When NbNi4Be2Si2 (I4/mmm) is calculated with r²SCAN, the dissimilarity of the filled nickel d states to those of palladium is 0.37 eV.
When HfZrNi4Si4 (P4/mmm) is calculated with r²SCAN, the dissimilarity of the filled nickel d states to those of palladium is 0.29 eV.
When ZrNi4B (R3m) is calculated with r²SCAN, the dissimilarity of the filled nickel d states to those of palladium is 0.26 eV.
We ran r²SCAN on Ni9Zn7B4 (Cm) and found that its dissimilarity of the filled nickel d states to those of palladium is 0.23 eV.